DFT-PBEsol predicts that a neutral In vacancy (V(In)) (site 2 of 5) in In5Ga2Te5Se2 (P1) (42-atom host supercell) has a N(E) within ~0.4 eV of EF of 0.370 states/eV per atom.

EV93 predicts that PdCu4Sb (F-43m) has a N(E) within ~0.4 eV of EF of 0.419 states/eV per atom.

DFT (LDA) predicts that Ag replacing Cu (Ag(Cu)) (5-fold site) in CaCu2As2 (Cmme) (1 in every 12 substituted) (remark: doubtful: it includes the strain energy of another functional's geometry) has a substitutional energy of 0.55 eV.

r2SCAN+SOC predicts that Ag replacing Ge (Ag(Ge)) in Y5Ge3 (P6_3/mcm) (1 in every 12 substituted) has a N(E) within ~0.4 eV of EF of 0.616 states/eV per atom.